monoclinic ordered Si$_{1.5}$Ge$_{0.5}$C$_{3}$ [#8], (100) biaxial strain, ε = -1.5% by GGA-PBEsol → lowest optical phonon at the zone centre (negative if imaginary) 159.9 cm⁻¹
ZnIn2GeN4 [I-42m] by GGA-PBEsol → lowest optical phonon at the zone centre (negative if imaginary) 136.6 cm⁻¹
rhombohedral NaLi$_{2}$MoF$_{6}$ [#148], -1.5% [0001] uniaxial strain by MACE-MPA-0 (machine-learned potential) → lowest optical phonon at the zone centre (negative if imaginary) 108.3 cm⁻¹
cubic IrPdCuAl [#216], -0.5% [110] uniaxial strain by MACE-MPA-0 (machine-learned potential) → lowest optical phonon at the zone centre (negative if imaginary) 139.7 cm⁻¹
rhombohedral KAuF$_{6}$ [#148] by r²SCAN → lowest optical phonon at the zone centre (negative if imaginary) 87.09 cm⁻¹, mean electronic relative permittivity 2.516, long-wavelength refractive index (mean over directions) 1.586, birefringence (extraordinary less ordinary index) 0.043
MgTiCuZn [F-43m], at 10 GPa by PET-OMat-S (machine-learned potential) → lowest optical phonon at the zone centre (negative if imaginary) 148.3 cm⁻¹
Cu2CdI4 [I-42m] by GFN1-xTB (tight binding) → lowest optical phonon at the zone centre (negative if imaginary) 54.28 cm⁻¹
Ta3NbRh4In2 [Amm2], +0.8% biaxial strain in the (010) plane by PET-OMAD-S (machine-learned potential) → lowest optical phonon at the zone centre (negative if imaginary) 86.38 cm⁻¹
rhombohedral Zr$_{2}$SnN [#160] by PET-OMat-S (machine-learned potential) → lowest optical phonon at the zone centre (negative if imaginary) 90.92 cm⁻¹
trigonal GaSc$_{3}$N$_{3}$As [#156] by r²SCAN → lowest optical phonon at the zone centre (negative if imaginary) 39.95 cm⁻¹
trigonal ordered RuTa$_{0.5}$Nb$_{0.5}$N$_{2}$ [#156] by GGA-PBEsol → lowest optical phonon at the zone centre (negative if imaginary) -44.97 cm⁻¹
monoclinic TiReSn$_{2}$S$_{8}$ [#12] by r²SCAN → lowest optical phonon at the zone centre (negative if imaginary) -35.35 cm⁻¹
orthorhombic W$_{2}$CoNi [#25], lattice fixed to that of W$_{2}$RuNi by HSE → lowest optical phonon at the zone centre (negative if imaginary) 54.97 cm⁻¹
tetragonal HfTi$_{2}$Li$_{3}$ [#123] by HSE → lowest optical phonon at the zone centre (negative if imaginary) 86.19 cm⁻¹
cubic Sr$_{2}$LaFeO$_{6}$ [#225] by GGA-PBEsol (remark: not the ground state; doubtful: two programs disagree under PBEsol) → lowest optical phonon at the zone centre (negative if imaginary) -162.8 cm⁻¹
trigonal SnPt$_{2}$Se$_{6}$ [#164] by HSE06+D3(BJ) → lowest optical phonon at the zone centre (negative if imaginary) 30.25 cm⁻¹
CuAu-ordered Ga$_{0.5}$Al$_{0.5}$N, applied [100]–[001] shear of +3.38% by GGA-PBEsol → lowest optical phonon at the zone centre (negative if imaginary) 251.4 cm⁻¹, mean lattice thermal conductivity at 300 K 130.2 W/(m K), lattice thermal conductivity across the c axis at 300 K 142.1 W/(m K), mean lattice thermal conductivity at 300 K with a single isotope of each element 138.6 W/(m K)
monoclinic ordered Sn$_{0.5}$Ge$_{0.5}$S$_{0.5}$Te$_{0.25}$Se$_{0.25}$ [#6] by r²SCAN+rVV10 → lowest optical phonon at the zone centre (negative if imaginary) 30.15 cm⁻¹
CsK2OCl [P4/mbm, No. 127], keeping the RbK2OCl lattice by r²SCAN → lowest optical phonon at the zone centre (negative if imaginary) -28.99 cm⁻¹
rhombohedral Pt$_{2}$Cu$_{3}$ [#166] by HSE → lowest optical phonon at the zone centre (negative if imaginary) 42.94 cm⁻¹
monoclinic ordered AlSeCl$_{0.5}$Br$_{0.5}$ [#8], lattice fixed to that of Al$_{2}$Te$_{2}$ClBr by PET-OMAD-S+D3(BJ) (machine-learned potential) → lowest optical phonon at the zone centre (negative if imaginary) 36.51 cm⁻¹
orthorhombic TaPt$_{2}$ [#71], applied [100]–[010] shear of +3.6% by GGA-PBEsol → lowest optical phonon at the zone centre (negative if imaginary) 104.0 cm⁻¹
tetragonal TiTa$_{2}$Nb$_{3}$ [#123], -1.5% [110] uniaxial strain by GGA-PBEsol → lowest optical phonon at the zone centre (negative if imaginary) 52.18 cm⁻¹
tetragonal Ag$_{2}$Cu$_{2}$Sn [#107] by r²SCAN → lowest optical phonon at the zone centre (negative if imaginary) 55.08 cm⁻¹